r2SCAN meta-GGA predicts that PrFeGe2 (praseodymium iron germanide) [No. 63] has a density of states within about 0.4 eV of the Fermi energy of 1.192 states/eV per atom, an electron spin polarization in an energy window around EF of 61.31 % and a maximum local spin moment of 2.820 μ_B.